Simulation summary

Compound	Space group	Case	Method	Remark	Result	observed
InMe3 adsorbed on bare anatase TiO2(101)	-	coverage 0.86 per nm², intact	RPBE-D3//r2SCAN+rVV10	not checked against measurements	adsorption energy (negative if bound) -1.02 eV	-
an isolated pair of neutral F and Bi atoms	-	lowest electronic state found, relative to the separate atoms	scalar-relativistic CCSD(T)	not checked against measurements	energy relative to the separated atoms at R = 0.35 Å 3168.9 eV; energy relative to the separated atoms at R = 0.4 Å 2229.2 eV; energy relative to the separated atoms at R = 0.45 Å 1609.0 eV; energy relative to the separated atoms at R = 0.5 Å 1180.0 eV; energy relative to the separated atoms at R = 0.6 Å 659.1 eV; energy relative to the separated atoms at R = 0.7 Å 386.4 eV	-
one added water molecule (whole or as two hydroxyls) in amorphous In-Ga oxide (In:Ga = 1:5)	-	at a site beside a void where it rests at charge 0 as two hydroxyls, with O bonded to Ga at 1.85 Å, Ga at 2.17 Å, and O bonded to Ga at 1.87 Å, Ga at 1.94 Å, Fermi level at the conduction band minimum, against water vapour	HISS	a learned potential made the glass; not checked against measurements, and a related check on crystals missed; without dispersion; one site in one model	E^f (q = 0) -0.49 eV	-
an isolated pair of neutral Mo and Te atoms	-	lowest electronic state found, relative to the separate atoms	scalar-relativistic LDA	not checked against measurements	energy relative to the separated atoms at R = 0.35 Å 8466.2 eV; energy relative to the separated atoms at R = 0.4 Å 5811.5 eV; energy relative to the separated atoms at R = 0.45 Å 4174.8 eV; energy relative to the separated atoms at R = 0.5 Å 3103.9 eV; energy relative to the separated atoms at R = 0.6 Å 1782.4 eV; energy relative to the separated atoms at R = 0.7 Å 1028.5 eV	-
α-cristobalite SiO2(101) with 4.9 single silanols per nm²	-	etch step (*O)3Zr(OH) + HF(g) → (*O)3ZrF + H2O(g) (HF replacing OH; Zr in place of the reacting Si atom), 1.63 nm² cell	r2SCAN+rVV10	the saddle covers only a later part of the step	Zr-F distance at the transition state (a bond that the reaction forms) 1.94 Å; O-H distance at the transition state (a bond that the reaction forms) 0.97 Å; fluorine–hydrogen separation in the transition state for the bond that breaks 1.90 angstrom; zirconium–oxygen separation in the transition state for the bond that breaks 3.42 angstrom	-
thermal ALD of Ru on Ru(10-15) from Ru(Me-amd)2(CO)2, then CH3OH	-	doses: 10 Pa for 2 s then 100 Pa for 10 s, with 5 s purges, Me-amd: N,N'-dimethylacetamidinate	a mean-field microkinetic model on optB88-vdW//rev-vdW-DF2 (worse than guessing on published processes)	this model missed its lab check; every site acts as a step edge in the model; the precursor already loosens a ligand as it lands; the model has no sink for the precursor's carbon, so any that stays limits growth; self-limited growth, with solid C favoured; growth that counts as self-limited may still rise with the dose	net number of Ru atoms deposited per unit area per cycle at 200 °C 0.38 atoms/nm²; net number of Ru atoms deposited per unit area per cycle at 300 °C 0.20 atoms/nm²; net number of Ru atoms deposited per unit area per cycle at 400 °C 0.23 atoms/nm²	-
Mo(111) with adsorbed CN	-	-	RPBE//rev-vdW-DF2	the same calculation in rev-vdW-DF2 missed its lab check	formation energy (gas-phase references: CH$_4$, NH$_3$, H$_2$) 1.39 eV	-
CdTe	F-43m	Mg on Cd's site at the Cd core of the 30° Shockley partial, Burgers vector 1/6⟨112⟩, line along ⟨110⟩, glide plane (111), core structure: glide set, unreconstructed, one defect per 18.5 Å of line	HSE06 on r2SCAN geometries	the same calculation in r2SCAN missed its lab check in Si	defect–dislocation interaction energy, attraction counted as positive, Fermi energy 0.38 eV above the valence band edge 0.02 eV; defect–dislocation interaction energy, attraction counted as positive, Fermi energy 1.46 eV above the valence band edge 0.02 eV	-
α-AlF$_3$(01$\bar{1}$2), 5c site	-	reaction Al(SCH3)2* + F* → Al vacancy + AlF(SCH3)2(g) at a top Al atom (originally bonded to 5 F), 1.92 nm² cell	RPBE//r2SCAN+rVV10	not checked against measurements; a state may be metastable	energy cost of releasing the etch product from the surface into the gas phase 2.03 eV	-
Si(110)-H surface	-	reaction SiCl4(g) + H* → SiCl3* + HCl(g) (exchange with a surface group; the two bonds swap partners) at a surface Si atom, 1.25 nm² cell	transition-state theory on ωB97M-V//r2SCAN+rVV10 with a CCSD(T) cluster correction	not checked against measurements; another reaction may be faster	log10[k(800 °C)/s⁻¹], starting from the adsorbed state -1.3; log10[k(1000 °C)/s⁻¹], starting from the adsorbed state 0.9	-
Ni$_3$Mg$_2$P	No. 166	(10-11) top surface, current along [01-1-1], single crystal with fully diffuse surfaces	r2SCAN + a Boltzmann size-effect model	not checked against measurements; its bulk resistivity comes from a calculation that missed its lab check	thin-film resistivity at 295 K and 5 nm thickness 22.8 uOhm cm; thin-film resistivity at 295 K and 10 nm thickness 19.3 uOhm cm; thin-film resistivity at 295 K and 20 nm thickness 17.4 uOhm cm	-
bare TiN(100) surface	-	inhibitor layer of (dimethylamino)trimethylsilane (bound by SiMe3(NMe2) → SiC5H14N* + ½ H2), 1.78 nm² cell	RPBE//r2SCAN+rVV10	r2SCAN+rVV10 missed its lab check on layers' densities and losses; its electronic state is in doubt; this layer may not form	saturation coverage θ$_{sat}$ (filled until no sites remain or further molecules gain over 0.5 eV less than the first) 1.7 molecules per nm²	-
AlIn$_3$As$_4$	No. 215	substitutional tin impurity at the arsenic site (Sn$_\text{As}$), an ordered alloy, with the pure elements as reservoirs	r2SCAN+rVV10 with HSE06 band edges	not checked against measurements	defect formation energy E^f for a mid-gap Fermi level 1.98 eV; most stable charge state with the Fermi level at midgap 0.00 e	-
ZrHfO$_4$	No. 7	hydrogen–hydrogen complex (H$_\text{i}$–H$_\text{i}$), an ordered alloy, in its lowest form at each charge	r2SCAN	the pair may not be bound; not checked against measurements	relaxation volume at charge +2, Fermi level at the top of the valence band 4.2 Å3; Ω$_{rel}$ for q = +2 with E$_F$ at the conduction-band minimum 8.4 Å3; change in formation energy per unit tensile biaxial strain in the (001) plane for charge state +2 with the Fermi level at the valence band maximum -77 meV/%; strain sensitivity of the charged-state formation energy at the VBM, q = +2, uniaxial tensile stress along [100], signed per unit tensile strain -72 meV/%	-
ZrO$_2$	No. 137	substitutional aluminum impurity at the zirconium site (Al$_\text{Zr}$), with the pure elements as reservoirs	r2SCAN with HSE06 band edges	not checked against measurements	defect formation energy E^f for a mid-gap Fermi level 3.08 eV; most stable charge state with the Fermi level at midgap -1 e	-
amorphous MoO$_3$ slab with a surface OH density of 4.1 per nm², modeling the native oxide on molybdenum	-	reaction O-H* + Ru(tmm)(CO)3 → O-Ru(CO)3(tmm·H)* (Ru(tmm)(CO)3 = tricarbonyl(trimethylenemethane)ruthenium) at a full inhibitor layer of acetic acid (bound by AcOH + OH* → C2H3O2* + H2O; 4.1 per nm²), less one molecule per cell,, 1.46 nm² cell	r2SCAN+rVV10	not checked against measurements; a structure isn't fully relaxed; one patch of a glass that a learned potential made; the reference layer relaxed to a lower form	energy change of reaction from isolated reactants to adsorbed products -0.68 eV	-
gaseous BH(NH2)2	-	name: diaminoborane	ωB97X-D3(BJ)	-	B Hirshfeld charge 0.15 e; Hirshfeld charge of the monatomic H ligand on the B center -0.07 e; Hirshfeld partial charge of each amido group -0.04 e	-
bare Ir(111)	-	surface Ir atom (bonded to 9 Ir, and to Cl and W of the adsorbate; 0.1 Å above the adsorbate-free surface's top heavy atom) beside reacted WOCl4 (split into Cl3OW (on Ir) and Cl (on Ir)), coverage 0.98 per nm²	r2SCAN+rVV10	other products may be lower	lower end of the Ir–Ir bond-length range 2.68 angstrom; length of the longest iridium–iridium bond 2.79 angstrom; d(Ir–Cl_ads) 2.45 angstrom; d(Ir–W_ads) 3.03 angstrom	-
an O vacancy near the interface of amorphous SiO2 on amorphous InGaZnO4 (model 2)	-	0.5 Å into the amorphous InGaZnO4 from interface 1	HISS	one site in one model; shallow levels aren't counted; includes a wider rearrangement of the stack; a lower structure may be missing	preferred charge state for a Fermi level at the valence band top of amorphous InGaZnO$_4$ 2 e; q at E$_F$ = E$_{CBM}$ of amorphous InGaZnO$_4$ 0.00 e	-
the reaction MoO2(NH2)Cl2* → MoO2Cl2* + NH2* on Mo/N-terminated β-Mo2N(001)	-	-	rev-vdW-DF2	-	TS Mo···N distance (bond cleavage) 2.84 angstrom; transition-state imaginary-mode wavenumber with immobile slab atoms, sign dropped 163 cm-1; net atomic Bader charges summed over the adsorbate in the transition state -1.70 e; ZPVE correction to the forward barrier height -0.03 eV	-
(0001)-oriented LaF$_3$ surface	-	reaction La(CO)* + 3 F* → La vacancy + LaF3(CO)(g) at a top La atom (originally bonded to 9 F), 1.33 nm² cell	rev-vdW-DF2//r2SCAN+rVV10	not checked against measurements	energy cost of releasing the etch product from the surface into the gas phase 5.32 eV	-
MgO	Fm-3m	-	RPBE	-	a-axis length 4.290 angstrom	a = 4.2 Å (fcc)
melt-quenched amorphous InGaZnO$_4$ (quench rate 270 K/ps)	-	In atom (bonded to 6 O at 2.08 to 2.35 Å), defect-free, quenched sample 2	r2SCAN	such values missed their lab check, which had only other elements; a learned potential made the glass	nuclear quadrupole interaction constant C_Q(¹¹⁵In) 115 MHz; quadrupole asymmetry parameter η 0.87	-
reaction Si2* → 2 Si* on Si-terminated Mo3Si(110)	-	-	RPBE//rev-vdW-DF2	not checked against measurements	reaction energy for separately adsorbed reactants and products 0.05 eV	-
*CH$_3$NHCH$_2$C → *CH$_3$NHCHC + *H over Ni(111)	-	-	optB88-vdW//rev-vdW-DF2	not checked against measurements	reaction energy for separately adsorbed reactants and products -0.10 eV	-
adsorbed SiH$_3$ on Si–Ti-terminated C54-TiSi$_2$(131) (lattice constants ordered a < b < c)	-	-	rev-vdW-DF2	-	sum of net atomic Bader charges over the adsorbate -0.38 e; adsorbate-induced work function change, one adsorbate per 1.11 nm² 0.22 eV; maximum harmonic vibrational wavenumber of the adsorbate 2078 cm-1	-
aqueous cleavage of the Si-O bond of Si(CH2SiH3)(OH)2-OSiH3 (a cluster model of a low-k film or a silane's monolayer) by H3PO4	-	3 further explicit waters, etchant at 1 mol/L, associative path	ωB97M-V/C-PCM//B3LYP-D4	this method missed its lab check	overall free-energy barrier ΔG‡ (25 °C, largest climb from the reactants or any earlier minimum) 88.9 kJ mol⁻¹; common logarithm of the transition-state theory (TST) rate per bond per second in 1 molar etchant at 25 °C -2.8	-
the gas-phase dissociative electron attachment e⁻ + SiH3(dmae) → SiH3⁻ + dmae	-	dmae: 2-dimethylaminoethoxo	CCSD(T)//ωB97X-D3(BJ)	not checked against measurements	thermochemical onset at 0 K 3.42 eV	-
am-In$_2$O$_3$	-	O atom (bonded to 4 In; 3.35 Å from the defect) at interstitial H (charge +1; as a hydroxyl; nearest metals In at 2.6 Å, In at 2.8 Å, In at 2.9 Å, In at 3.2 Å and In at 3.3 Å)	r2SCAN	not checked against measurements; a learned potential made the glass; without the cell's charged background, about 0.2 eV higher per unit of positive charge; with the core hole its sign may differ	initial-state O 1s core-level shift (CLS) from the mean O binding energy in the defect-free film -0.10 eV; initial-state O 1s core-level shift (CLS) from the same atom's binding energy in the pristine structure -0.06 eV	-
Ta$_2$Te$_3$	No. 12	r2SCAN structure, axes b < c < a	LAK + Boltzmann transport with a constant mean free path	the same calculation in r2SCAN missed its lab check; without dispersion, so weakly bound layers or chains may lie too far apart; so anisotropic that a polycrystal's value can lie far from the mean	Hall carrier density at 295 K from the absolute value of the average Hall coefficient 0.488 ×10²² cm⁻³; μ$_{Hall}$/ℓ (T = 295 K, MFP ℓ in nm) 2.16 cm²/Vs	-
sapphire (Al$_2$O$_3$)	-	substitutional strontium impurity at the aluminum site (Sr$_\text{Al}$), charge -1, Sr relaxed off the site, no free-carrier scattering, 1e20 defects/cm³, averaged over directions	r2SCAN + T-matrix and Boltzmann transport	this method missed its lab check on dopants that give free carriers; the defect's scattering is probably a little low	200 K lattice thermal conductivity 44.8 W/(m·K); 400 K lattice thermal conductivity 20.9 W/(m·K); 600 K lattice thermal conductivity 14.4 W/(m·K)	-
cubic diamond (C)	-	nickel on a lattice site (Ni$_\text{C}$)	r2SCAN	-	Q$_{Bader}$(Ni), q = +2 0.66 e; Q$_{Bader}$(Ni), q = +1 0.66 e; Q$_{Bader}$(Ni), q = -1 0.65 e; Q$_{Bader}$(Ni), q = -2 0.55 e	-